DFT results

Within DFT-HSE06, F on O's site next to a vacancy of Ga in β-Ga2O3 [C2/m] (on the Ga site with 4 O neighbours at a mean 1.84 Å and the O site with 3 Ga neighbours at a mean 1.91 Å, net spin 1 μB at charge -1 and 0 μB at charge -2, in a metastable form at charge -1) (remark: the host also self-traps holes; such energies were too low in their lab check) is found to have a vertical luminescence energy for valence-band hole capture, initial defect charge -2 of 0.45 eV and a vertical absorption energy for exciting a valence band electron to the defect at charge -1 of 2.89 eV. Within DFT-r2SCAN, the F_{i}–V_{Si} complex in 4H-carborundum [No. 186] (on the quasi-cubic site of Si, net spin 2 μB at charge -1 and 1 μB at charge -2) (remark: the spin is unsure; such energies were too low in their lab check) is found to have a vertical PL energy, conduction band electron captured by the defect at q = -1 of 0.12 eV, a vertical photoionization energy for electron emission from charge state -2 of 0.75 eV, a vertical luminescence energy for valence-band hole capture, initial defect charge -2 of 1.85 eV and a vertical absorption energy for exciting a valence band electron to the defect at charge -1 of 2.49 eV. The V_{As}–N_{As} complex in zincblende gallium monoarsenide [No. 216] (net spin 0 μB at charge +3 and 1 μB at charge +2) was studied in DFT-r2SCAN (remark: one charge is never the lowest (negative U); one charge would lose its carrier to a band; such energies were too low in their lab check), where its vertical PL energy, conduction band electron captured by the defect at q = +3 equals 0.64 eV and its vertical absorption energy for exciting a valence band electron to the defect at charge +3 equals 0.31 eV. Within HISS, Si on Hf's site next to a vacancy of O in monoclinic HfO2 [P21/c] (on the O site with 3 Hf neighbours at a mean 2.08 Å, net spin 0 μB at charge -2 and 1 μB at charge -3, in a metastable form at charge -2) (remark: it has rearranged away from the named sites; one charge is never the lowest (negative U); the host also self-traps holes; such values missed their lab check) is found to have a vertical luminescence energy for valence-band hole capture, initial defect charge -3 of 4.35 eV. The H_{i}–Ti_{Al} complex in w-aluminium nitride (net spin 0 μB at charge +2 and 1 μB at charge +1, in a metastable form at charge +2) was studied in DFT-HSE06 (remark: one charge is never the lowest (negative U); the pair isn't bound at some charges; such energies were too low in their lab check), where its vertical PL energy, conduction band electron captured by the defect at q = +2 equals 2.15 eV, its vertical photoionization energy for electron emission from charge state +1 equals 3.97 eV, its vertical luminescence energy for valence-band hole capture, initial defect charge +1 equals 1.62 eV and its vertical absorption energy for exciting a valence band electron to the defect at charge +2 equals 3.44 eV. A Ti_{Hf} center in hafnium(IV) silicate (HfSiO4) [No. 141] (net spin 1 μB at charge +1 and 0 μB at charge 0) was studied in DD-r2SCAN (remark: such values missed their lab check), where its vertical PL energy, conduction band electron captured by the defect at q = +1 equals 6.07 eV and its vertical absorption energy for exciting a valence band electron to the defect at charge +1 equals 2.52 eV. Within HISS, a Ni_{Ti} center in rutile (titanium(IV) oxide) (net spin 0 μB at charge 0 and 1 μB at charge -1) (remark: the same atoms are lower as another defect; the spin is unsure; a lower electronic state was found; depends on the cell's size; such values missed their lab check) is found to have a vertical PL energy, conduction band electron captured by the defect at q = 0 of 2.36 eV. C on Si's site next to N on Si's site in diamond cubic Si [Fd-3m] (net spin 1 μB at charge 0 and 0 μB at charge -1) was studied in HISS (remark: such values missed their lab check), where its vertical PL energy, conduction band electron captured by the defect at q = 0 equals 0.43 eV, its vertical photoionization energy for electron emission from charge state -1 equals 0.75 eV, its vertical luminescence energy for valence-band hole capture, initial defect charge -1 equals 0.67 eV and its vertical absorption energy for exciting a valence band electron to the defect at charge 0 equals 1.00 eV. Within HISS, a vacancy of Y in cubic Y2O3 [Ia-3] (on the Y site with 6 O neighbours at a mean 2.28 Å, net spin 1 μB at charge 0 and 0 μB at charge -1) (remark: one charge is never the lowest (negative U); such values missed their lab check) is found to have a vertical PL energy, conduction band electron captured by the defect at q = 0 of 2.16 eV and a vertical photoionization energy for electron emission from charge state -1 of 5.55 eV. An O_{C} center in carbon (C) [No. 227] (net spin 1 μB at charge +1 and 0 μB at charge 0) was studied in DD-r2SCAN (remark: the spin is unsure; may be a broken-symmetry spin state; such values missed their lab check), where its vertical PL energy, conduction band electron captured by the defect at q = +1 equals 2.35 eV, its vertical photoionization energy for electron emission from charge state 0 equals 4.30 eV, its vertical luminescence energy for valence-band hole capture, initial defect charge 0 equals 1.29 eV and its vertical absorption energy for exciting a valence band electron to the defect at charge +1 equals 3.23 eV. A Se_{O} center in baddeleyite (zirconium(IV) oxide) (on the O site with 3 Zr neighbours at a mean 2.09 Å, net spin 0 μB at charge +2 and 1 μB at charge +1, in a metastable form at charge +2) was studied in DFT-r2SCAN (remark: it has rearranged away from the named sites; one charge is never the lowest (negative U); such energies were too low in their lab check), where its vertical PL energy, conduction band electron captured by the defect at q = +2 equals 0.44 eV and its vertical photoionization energy for electron emission from charge state +1 equals 4.04 eV. A Pd_{Sn} center in cassiterite (tin(IV) oxide) (net spin 1 μB at charge +1 and 0 μB at charge 0) was studied in HISS (remark: such values missed their lab check), where its vertical PL energy, conduction band electron captured by the defect at q = +1 equals 2.05 eV and its vertical absorption energy for exciting a valence band electron to the defect at charge +1 equals 2.00 eV.